Computed values

We ran r²SCAN on the 119Sn Mössbauer spectrum of LaPd2SnSb in P4/nmm and found that its isomer shift against CaSnO3 or SnO2 (Sn) is 1.79 mm/s, its quadrupole splitting (Sn) is 1.14 mm/s, its field gradient Vzz (Sn) is -13.7 ×10²¹ V/m² and its field gradient's asymmetry (Sn) is 0.00.
When the 119Sn Mössbauer parameters of Sn2CuMg3Y3 in #189 is calculated with r²SCAN, the isomer shift against CaSnO3 or SnO2 (Sn) is 1.76 mm/s, the quadrupole splitting (Sn) is 0.73 mm/s, the field gradient Vzz (Sn) is -8.81 ×10²¹ V/m² and the field gradient's asymmetry (Sn) is 0.00.
We ran r²SCAN on the 119Sn Mössbauer parameters of Sn2AuPdLa in #119 and found that its isomer shift against CaSnO3 or SnO2 (Sn) is 1.73 mm/s, its quadrupole splitting (Sn) is -0.76 mm/s, its field gradient Vzz (Sn) is 8.67 ×10²¹ V/m² and its field gradient's asymmetry (Sn) is 0.62.
When the 119Sn Mössbauer spectrum of CaAu8Sn2 in Immm is calculated with r²SCAN, the isomer shift against CaSnO3 or SnO2 (Sn) is 2.60 mm/s, the quadrupole splitting (Sn) is -0.41 mm/s, the field gradient Vzz (Sn) is 4.76 ×10²¹ V/m² and the field gradient's asymmetry (Sn) is 0.44.
We ran r²SCAN on the 119Sn Mössbauer spectrum of SrNi2Sn2 in Fddd and found that its isomer shift against CaSnO3 or SnO2 (Sn) is 1.88 mm/s, its quadrupole splitting (Sn) is -1.82 mm/s, its field gradient Vzz (Sn) is 21.7 ×10²¹ V/m² and its field gradient's asymmetry (Sn) is 0.28.
When the 119Sn Mössbauer parameters of SnGaLa4O in #63 is calculated with r²SCAN, the isomer shift against CaSnO3 or SnO2 (Sn) is 1.83 mm/s, the quadrupole splitting (Sn) is 0.58 mm/s, the field gradient Vzz (Sn) is -6.19 ×10²¹ V/m² and the field gradient's asymmetry (Sn) is 0.93.
We ran r²SCAN on the 119Sn Mössbauer parameters of Sn2Pt9Y in #123 and found that its isomer shift against CaSnO3 or SnO2 (Sn) is 1.42 mm/s, its quadrupole splitting (Sn) is 0.04 mm/s, its field gradient Vzz (Sn) is -0.44 ×10²¹ V/m² and its field gradient's asymmetry (Sn) is 0.00.
We ran r²SCAN on the 119Sn Mössbauer parameters of SnPt6Nb in #123 and found that its isomer shift against CaSnO3 or SnO2 (Sn) is 1.36 mm/s, its quadrupole splitting (Sn) is -0.13 mm/s, its field gradient Vzz (Sn) is 1.52 ×10²¹ V/m² and its field gradient's asymmetry (Sn) is 0.00.